Task: estimate the rev-vdW-DF2 result for Ru(Me-amd) adsorbed on Ru(10-15) precovered with 13.3 O per nm² (1.35 nm² cell, Me-amd: N,N'-dimethylacetamidinate) (remark: the layer rearranges into a higher form than its reference, and a lower one may exist; the search may have missed a lower arrangement of the layer).
Answer: shortest Ru_ads–Ru_surf distance 2.68 Å, length of the longest Ru-N bond within the adsorbed species 2.15 Å, length of the longest C-N bond within the adsorbed species 1.45 Å and C–C bond distance in the adsorbate 1.49 Å